DFT results

When the reaction O-[C3H9Si]* + MoCp2H2 → O-MoH(C5H5)2* + [C3H9Si]H (MoCp2H2 = bis(cyclopentadienyl)dihydridomolybdenum) at a full inhibitor layer of (dimethylamino)trimethylsilane (bound by SiMe3(NMe2) + H* → SiC3H9* + C2H7N; 2.7 per nm²), less one molecule per cell, on amorphous Al2O3 with 7.2 OH/nm² (surface cell area 1.11 nm², p = 10 Pa) is calculated with transition-state theory on optB88-vdW//r2SCAN+rVV10 (remark: not checked against measurements; from a constrained structure, not a true saddle; one patch of a glass that a learned potential made; the slab has a lower form; with estimated vibrations), the log10 of the rate constant of the reaction from the adsorbed state in s⁻¹ (250 °C) is -18.0.
When a Co_Ga center in ZnGaInO4 (#10) (Ga and Zn ordered in rows, charge 0, spin 2, about Cs symmetry, nucleus: Zn with 4 O at 1.98 to 2.01 Å, 3.34 Å from the atom with the most spin, mean of 2 alike) is calculated with r2SCAN on HSE06 geometries (remark: the isotropic part lacks core polarization), the isotropic ⁶⁷Zn hyperfine coupling a is 1.08 MHz and the axial ⁶⁷Zn hyperfine coupling b (A∥ = a + 2b) is 0.37 MHz.
We ran HSE06 (relaxed in HSE06) on an interstitial N2 molecule in amorphous In-Ga-Zn oxide (In:Ga:Zn = 1:1:4) (adjacent to a void, where the charge 0 state is an N2 molecule with one N bound to Zn (2.44 Å) and one bound to no metal, Fermi energy at the conduction band edge, relative to gaseous N2) (remark: a learned potential made the glass; not checked against measurements; without dispersion; one site in one model) and found that its formation energy (charge 0) is 1.20 eV.
We ran r²SCAN on the O_C-V_Si associate in 4H-SiC (at the h site of C and the k site of Si, spin moment 1 μB in charge state -1 and 0 μB in charge state -2) and found that its mass-weighted displacement ΔQ between the charge states (-1/-2) is 0.69 amu^½ Å and its largest displacement of an atom between the charge states (-1/-2) is 0.07 Å.
When the gas-phase ion-pair formation e⁻ + Fe(CO)4(SMe2) → Fe(CO)4⁻ + Me2S⁺ + e⁻ is calculated with PBE0-D3(BJ)//ωB97X-D3(BJ) (remark: not checked against measurements; the double hybrid and the other functionals disagree), the thermochemical threshold energy at 0 K is 7.44 eV.
When the aqueous cleavage of the Si-O bond of SiF3-OB(OH)2 (a cluster model of borosilicate glass) by HF with H3O⁺ (3 further explicit waters, etchant at 1 mol/L, its parts already together, associative path) is calculated with LC-ωPBE-D3(BJ)/SMD//B3LYP-D4 (remark: this method missed its lab check), the Gibbs energy of the reactant complex relative to the separated reactants (25 °C) is 32.4 kJ/mol, the Gibbs energy of the first transition state relative to the separated reactants (Si-F forms and H transfer, 25 °C) is 52.7 kJ/mol, the Gibbs energy of the first intermediate relative to the separated reactants (adduct, 25 °C) is 15.4 kJ/mol, the Gibbs energy of the second intermediate relative to the separated reactants (adduct, 25 °C) is 17.9 kJ/mol, the Gibbs energy of the third transition state relative to the separated reactants (Si-O breaks, 25 °C) is 25.2 kJ/mol and the Gibbs energy of the product complex relative to the separated reactants (25 °C) is 17.7 kJ/mol.
When gaseous Nb(NtBu)F⁻ (quartet, anion of: (tert-butylimido)fluoroniobium) is calculated with ωB97M-V//ωB97X-D3(BJ) (remark: the doublet is spin-contaminated, so the true gap may differ much; a ground state's spin is unsure), the electronic energy of the doublet relative to the quartet is 0.08 eV.
When the reaction (O)2Hf(NEtMe)2* + H2O → (O)2Hf(NEtMe)(OH)* + HNEtMe (co-reactant's ligand exchange; following O-H* + Hf(NEtMe)4 → O-Hf(NEtMe)3* + HNEtMe and then O-H* + O-Hf(NEtMe)3* → (O)2Hf(NEtMe)2* + HNEtMe; the grafted Hf is bonded to three O of the surface) on hydroxylated monoclinic-phase HfO2 (-111), OH site density 2.3 per nm² terminal plus 2.3 per nm² bridging (lateral cell area of 1.31 nm²) is calculated with RPBE//r2SCAN+rVV10 (remark: not checked against measurements), the adsorption energy before reaction (negative if bound) is -0.60 eV, the reaction energy (from the separated reactants to the separated products) is -0.95 eV, the reaction energy (from the separated reactants to the separated products, at the best site found) is -1.50 eV, the reaction energy (from the separated reactants to the adsorbed products, before desorption) is -0.73 eV and the desorption energy of the gaseous product is -0.22 eV.
When gaseous Zr(OEt)4⁺ (doublet, cation of: tetraethoxozirconium) is calculated with ωB97X-D3(BJ), the Hirshfeld charge on the Zr atom is 0.90 e, the least positive Hirshfeld charge on one ethoxo ligand is -0.09 e, the most positive Hirshfeld charge on one ethoxo ligand is 0.39 e, the Hirshfeld spin population on the Zr atom is 0.01, the lowest Hirshfeld spin population on one ethoxo ligand is 0.00 and the highest Hirshfeld spin population on one ethoxo ligand is 0.96.
We ran HSE on an N vacancy near the interface of pseudomorphic Al0.25Ga0.75N on GaN(0001) (interface 1: Ga-polar GaN(0001) in contact with Al0.25Ga0.75N, site 3.5 Å into Al0.25Ga0.75N with 1 Al and 3 Ga neighbours) (remark: one site in one model; a metastable level; this method missed its lab check) and found that its vertical level above valence band of GaN (charge +2 to +1) is 1.50 eV, its relaxation energy after the vertical transition (charge +2 to +1) is 1.00 eV and its mass-weighted displacement ΔQ between the charge states (+2/+1) is 3.4 amu^½ Å.
In experiments on Ni2Si (Pnma), the work function is 4.94 eV. We ran r2SCAN+rVV10//rev-vdW-DF2 on a Ni2Si(012) slab (#62) (outer planes as cut: Ni/Ni/Ni/Ni at depths of 0.0/0.1/0.5/0.6 Å, axes: 5.0 × 3.7 × 7.0 Å) (remark: not checked against measurements) and found that its work function is 4.75 eV.
We ran RPBE//r2SCAN+rVV10 on the reaction O-GaMe2* + O3 → O-GaMe(CH2-OOOH)* (oxidant's insertion; following O-H* + GaMe3 → O-GaMe2* + CH4; the grafted Ga is bonded to one O and one OH of the surface) on SiO2(101) surface (α-cristobalite) bearing 4.9 OH/nm² as single silanols (lateral cell area of 1.63 nm²) (remark: not checked against measurements; an electron probably moves on adsorption; the surface has already gained unpaired spins) and found that its adsorption energy before reaction (negative if bound) is -0.08 eV.
When Lu-substituted Al0.75Sc0.25N in the layered hexagonal phase, kept flat, with Lu at 4.17% cation-site occupancy (fully relaxed, single Al34Sc12Lu2N48 SQS) is calculated with LDA (remark: not checked against measurements), the energy relative to the wurtzite phase is 72.7 meV per formula unit.
When Nb_Zr in free-standing monolayer 1T-ZrS2 is calculated with HSE, the most stable charge with Fermi level in mid gap is 1 e, the highest stable charge is 1 e and the lowest stable charge is -1 e.
We ran r²SCAN on an O atom (bonded to 1 In and 3 Zn; 3.02 Å from the defect) at an O vacancy (charge +2; the missing O was bonded to 1 In and 3 Zn; nearest metals Zn at 1.9 Å, In at 2.1 Å, Zn at 2.2 Å, Zn at 3.1 Å and Zn at 3.2 Å) in non-crystalline In-Zn oxide of metal composition In:Zn = 1:1 (remark: not checked against measurements; a learned potential made the glass; without the cell's charged background, about 0.2 eV higher per unit of positive charge; with the core hole its sign may differ) and found that its initial-state O 1s binding-energy shift (relative to its element's mean in the defect-free film) is -0.39 eV and its initial-state O 1s binding-energy shift (relative to the same atom without the defect) is 0.04 eV.
We ran rev-vdW-DF2 on the elementary step cyclo[CH2CH2CH2CH2CH2CH]* → cyclo[CH2CH2CH2CH2CHCH]* + H* on the W(110) surface and found that its C-H distance in the transition state (breaking bond) is 1.46 Å, its magnitude of the transition state's imaginary frequency (rigid slab) is 911 cm-1, its net Bader charge on the adsorbate in the transition state is -0.63 e and its zero-point correction to the forward barrier is -0.16 eV.